SrAu₃Si₂ (C2/m), (100) surface plane, film 14.6 angstroms in thickness by r2SCAN => WF 3.73 eV